Simulation summary

| Crystal | Case | Theory | Remark | Result |
|---|---|---|---|---|
| N_O substitutional defect in the W(110)/m-HfO₂(010)/W(110) heterostructure | 1.5 Å from the electrode's outer plane at interface 1, at a site bonded to 1 Hf + 2 W, 9.4×10¹³ per cm² | r2SCAN meta-GGA | one site in one model; the defect moves or rebonds away from this site; includes a wider rearrangement of the stack; not checked against measurements | E_form (E_F = electrode Fermi level, μ referenced to molecular N₂ and O₂) 2.01 eV |
| La_Zr in the TiN(001)/m-ZrO₂(010)/TiN(001) stack with 5.5 excess O per nm² | 8.5 Å from the electrode's outer plane at interface 1, in the monoclinic ZrO2, at a site bonded to 7 O, 9.2×10¹³ per cm² | r2SCAN meta-GGA | one site in one model; not checked against measurements | defect formation energy (DFE) at the electrode's E_F, w.r.t. La(dhcp) and Zr(hcp) 1.41 eV |
| H-for-O substitution in a monoclinic HfO₂(001) stack with TaC(001) electrodes on both sides | 1.9 Å from the electrode's outer plane at interface 1, at a site bonded to 2 Hf + 1 Ta, 7.5×10¹³ per cm² | DFT (PBEsol) | one site in one model; includes another atom's leaving its site; includes a wider rearrangement of the stack; not checked against measurements | E_form (E_F = electrode Fermi level, μ referenced to molecular H₂ and O₂) 3.89 eV |
| oxygen vacancy in W(110)/amorphous Al₂O₃/W(110) capacitor stack | 1.3 Å from the electrode's outer plane at interface 2, at a site bonded to 1 Al + 3 W, 8.8×10¹³ per cm² | r2SCAN meta-GGA | one site in one model; not checked against measurements | defect formation energy for electrons exchanged with the electrode Fermi level, with respect to O₂ molecules 4.41 eV; energy change on transferring O from this site to an interstitial site within the gate metal (negative if favorable) 4.72 eV; ΔE_seg of O from this site to the nearer interface (negative = favourable) 0.07 eV |